Computed values

crystal & symmetry & system & theory & remark & result & observed \\
\hline
CaSr$_2$O$_3$ & P$\bar{3}$m1 & - & r2SCAN+rVV10 & - & volumetric mass density 4.60 g/cm3; energy relative to competing phases 24 meV atom⁻¹; cohesive energy of the solid 5.54 eV per atom & - \\
Pd$_2$Na$_2$Sb & Cmce & - & r2SCAN+rVV10 & - & volume per atom 22.3 Å³/atom & - \\
Hg$_2$Pd$_5$Y & I4/mmm & (1 1 4) face & r²SCAN & - & surface energy 1.08 J/m^2 & - \\
LiY8Cu3P4O8 & P-3m1 & - & r²SCAN & - & shear modulus μ 66 GPa; modulus of elasticity in tension 169 GPa & - \\
LiHF$_2$ & R$\bar{3}$m & - & r²SCAN & - & net magnetic moment μ 0.00 μB/atom & - \\
In$_2$Ni$_{21}$P$_6$ & Fm$\bar{3}$m & - & r²SCAN & - & volume per atom 11.5 Å³/atom & - \\
OsRe$_2$Zr$_3$Si$_2$B & Amm2 & (1 1 1) face & r²SCAN & - & surface energy 2.68 J/m^2 & - \\
AuInTe2 & I-42d & face: (0 0 1) & a learned potential, on slabs that it relaxed and DFT didn't & - & mean surface energy γ of the equilibrium morphology (slabs relaxed by ML force field, not by DFT) 0.35 J/m^2; percentage area of the dominant form in the equilibrium habit, from slabs optimised with a machine-learned interatomic potential and not DFT 55 %; flatness of the equilibrium crystal shape from slabs relaxed with a machine-learning potential rather than DFT 1; Wulff shape elongation (MLIP-relaxed slabs, no DFT relaxation) 1.32; sphericity of the equilibrium crystal shape from slabs relaxed with a machine-learning potential rather than DFT 0.91; area fraction of {001} facets in the Wulff shape (MLIP-relaxed slabs, no DFT relaxation) 0.00 % & - \\
pyrite-type ZnSe$_2$ & Pa$\bar{3}$ & - & r2SCAN+rVV10 & - & net magnetic moment μ 0.00 μB/atom & - \\
Ta$_2$Ti$_2$O$_9$ & C2/c & - & r²SCAN & - & formation energy from the elements -3.18 eV per atom & - \\
ThCr2Si2-type Co$_2$SrSi$_2$ & - & (1 1 6) face, spin polarisation off & GGA-PBEsol & - & electron work function 3.51 eV & - \\
Lu$_2$GdH$_3$O$_3$ & Imm2 & - & r²SCAN & - & volumetric mass density 8.70 g/cm3; energy relative to competing phases 7 meV atom⁻¹; cohesive energy of the solid 5.58 eV per atom & - \\
β-iron(II) molybdate & C2/m, no. 12 & (010)-oriented surface & r2SCAN+U+rVV10 & - & surface energy 0.56 J/m^2 & - \\
MgSi5P2 & P-4m2 & neutral Mg vacancy, Mg-rich & r²SCAN & - & formation energy 2.78 eV & - \\
Al$_3$Ru$_4$Ta & Im$\bar{3}$m & - & r²SCAN & - & bulk modulus B 240 GPa & - \\
Gd$_8$Si$_4$O$_{19}$ & P2$_1$ & - & r²SCAN & - & volumetric mass density 6.79 g/cm3; energy relative to competing phases 33 meV atom⁻¹; cohesive energy of the solid 6.87 eV per atom & - \\
PtYGe & Pnma & - & r²SCAN & - & shear modulus μ 59 GPa; modulus of elasticity in tension 155 GPa & - \\
NiIn6Hf(BO3)8 & R-3 & - & r²SCAN & - & volume per atom 10.3 Å³/atom & - \\
Hf$_2$Sb & I4/mmm & (0 0 1) face & GGA-PBEsol & - & surface energy 1.36 J/m^2 & - \\
Li$_2$SbAsO$_6$ & R3 & - & r2SCAN+rVV10 & - & net magnetic moment μ 0.00 μB/atom & - \\
Pt$_4$U$_3$ & R$\bar{3}$ & - & r²SCAN & - & volume per atom 21.2 Å³/atom & - \\
Mo$_2$Ba$_3$O$_7$ & I4/mmm & - & r²SCAN & - & volumetric mass density 6.68 g/cm3; energy relative to competing phases -5 meV atom⁻¹; cohesive energy of the solid 5.79 eV per atom & - \\
Rh$_5$In$_4$Li$_2$NaF$_{30}$ & P$\bar{3}$ & - & r²SCAN & - & volumetric mass density 4.98 g/cm3; cohesive energy of the solid 3.96 eV per atom & - \\
Ag$_3$Pr$_3$Sb$_4$ & I$\bar{4}$3d & - & r2SCAN+rVV10 & 4f moments left out & net magnetic moment μ 0.00 μB/atom & - \\
Ti$_3$LiO$_4$ & I4/mmm & - & r²SCAN & - & formation energy from the elements -2.74 eV per atom & - \\
Bi$_2$RuBa$_7$ & Cmc2$_1$ & - & r2SCAN+rVV10 & - & volume per atom 44.2 Å³/atom & - \\
IrSi$_2$ & C2/m & - & r²SCAN & - & bulk modulus B 194 GPa & - \\
Au$_3$Ta$_{16}$C$_8$Sb$_3$ & Imm2 & - & r²SCAN & - & shear modulus μ 94 GPa; modulus of elasticity in tension 246 GPa & - \\
Rb$_3$BO$_3$ & R$\bar{3}$c & start: r²SCAN, carriers: both & G₀W₀@r2SCAN & - & G₀W₀ conduction-band effective mass in the light-mass direction 0.48 m0; G₀W₀ conduction-band effective mass in the heavy-mass direction 0.63 m0; n-type DOS effective mass m$_d$* at the G₀W₀ level 0.56 m0; assured conduction-band density of states effective mass in the G0W0 approximation 0.56 m0; N$_v$*K* (electrons, G_0W_0) 1; assured Fermi surface complexity factor for electrons from G0W0 1 & - \\
ordered BeTe$_{0.2}$S$_{0.8}$ & P2$_1$ & - & HSE & - & volume per atom 15.7 Å³/atom & - \\
cubic AlF$_3$ & - & - & HSE & - & theoretical E$_g$ 10.12 eV & AlF3 (R-3c): band gap = 11.0 eV (approximate value) \\
AlCo$_4$Fe$_3$ & Im$\bar{3}$m & (2 1 1) face & r²SCAN & - & surface energy 2.96 J/m^2 & - \\